Calculated properties

Within r2SCAN+rVV10 shifted to the HSE06 gap, monoclinic C11H11BrO2S in Cc is found to have a direct optical absorption onset E_onset at 1 μm⁻¹ of 4.46 eV, a computed offset of the absorption onset above the band gap of 0.00 eV, a direct optical absorption onset E_onset at 10 μm⁻¹ of 4.47 eV, an α_dir(589 nm) of 0.00 per μm and an ideal solar cell efficiency for a 0.5 μm thick absorber with direct absorption only of 0.0 %.
Within DFT-r2SCAN, hexagonal Al3AuNb2 in P6_3/mmc is found to have a lightness (L*) of 79, a redness (a*) of -1, a colour coordinate b* of 1 and a chroma in the CIE L*a*b* colour space of 2.